Compound  Case  Functional  Remark  Result
hydroxylated hexagonal La2O3(0001), with 10.0 OH per nm²  Zr atom (in C9H24N3Zr; bonded to 3 N, and to 2 O of the surface) of the adsorbed product of the step O-H* + Zr(NEtMe)4 → O-Zr(NEtMe)3* + HNEtMe, coverage 0.83 per nm²  r2SCAN+rVV10  one of several forms of this termination; the surface is metastable, as it has a lower form; the product may have lower forms  smallest bond length d(Zr–N) 2.11 Å; length of the longest zirconium–nitrogen bond 2.18 Å; minimum adsorbate–substrate bond length d(Zr–O) 1.94 Å; d$_{max}$(Zr–O) to the surface 2.22 Å; vertical distance above the highest heavy atom of the adsorbate-free surface 1.5 Å
wurtzite gallium nitride  ($\mathrm{P_{N}}$ + $\mathrm{Mg_{Ga}}$) complex, most stable geometry for each charge state  DFT-r2SCAN  the pair may not be bound; not checked against measurements  Ω$_{rel}$ for q = -1 with E$_{F}$ at the valence-band maximum 16.6 Å3; trace of the relaxation volume tensor for q = -1, E$_{F}$ at the CBM 10.9 Å3; ∂E^f/∂ε$_{biax}$, (001) plane, tensile ε > 0, q = -1, E$_{F}$ = VBM -320 meV/%; formation energy change per unit tensile strain under [100] uniaxial stress, q = -1, E$_{F}$ at the valence band maximum -108 meV/%